First-principles data

Q: What does DFT-PBE give for the tetragonal ordered AlP0.6Sb0.4 (100) surface (I-4m2) (6.1 Å film)?
A: The E_vac − EF is 5.1 eV.

Q: What does PBE+rVV10L give for the (10-10) surface of WMoN2 (P-3m1) (9.8 Å film)?
A: The E_vac − EF is 4.5 eV.

Q: What does DFT-r2SCAN give for the monoclinic CN2NbW2 (100) surface (C2) (6.1 Å film)?
A: The E_vac − EF is 3.4 eV.

Task: estimate the DFT-PBEsol result for the hexagonal FeNi (11-20) surface (P-6m2) (7.4 Å film).
Answer: E_vac − EF 4.3 eV

Task: estimate the DFT-PBEsol result for a sheet of Ge2P2Te (P-3m1) (3 layers).
Answer: E_vac − EF 5.2 eV

Task: estimate the DFT (LDA) result for a thin film exposing the (11-20) face of BBeZr (about 8 Å thick (on the ordered crystal's own axes), with Mg for the outermost Be).
Answer: E_vac − EF 3.9 eV

Q: What does DFT-PBE give for the (111) surface of Fe (Fm-3m) (3.9 Å film) (remark: doubtful)?
A: The E_vac − EF is 5.1 eV.
Measurements on Fe (bcc, Im-3m) find a work function of 4.81 eV (single crystal, (111) face, photoemission).

Q: What does DFT-PBEsol give for an ultrathin sheet of ordered Sn0.5Ge0.5Sb2Se4 (remark: doubtful)?
A: The E_vac − EF is 5.4 eV.

Q: What does WC give for the monoclinic Sb2Se5Sn2 (010) surface (Cm) (8.9 Å film)?
A: The E_vac − EF is 4.7 eV.

Q: What does DFT-PBE give for a (110) film of CoNiSi2 (about 9 Å thick ({110} on the underlying tetragonal axes), with Fe for the outermost Co)?
A: The E_vac − EF is 4.8 eV.

Task: estimate the optB88-vdW result for an ultrathin sheet of trigonal ReSSe (P-3m1) (1 layer) (remark: doubtful).
Answer: E_vac − EF 4.6 eV

Task: estimate the DFT-r2SCAN result for a thin film exposing the (0001) face of Hg3Li (about 7 Å thick, with Zn for the outermost Hg).
Answer: E_vac − EF 3.8 eV

Task: estimate the DFT-PBEsol result for the AlBMo MAB phase (001) surface (Cmcm) (6.2 Å film).
Answer: E_vac − EF 4.5 eV

Task: estimate the DFT-PBE result for the tetragonal MoW2 (001) surface (I4/mmm) (18.9 Å film).
Answer: E_vac − EF 3.4 eV

Task: estimate the DFT-PBEsol result for the tetragonal CoCuP2Y (100) surface (I-4m2) (3.9 Å film).
Answer: E_vac − EF 4.7 eV

Q: What does DFT-PBE give for the (110) surface of Fe2CoNi (Pmmm) (4.1 Å film)?
A: The E_vac − EF is 4.8 eV.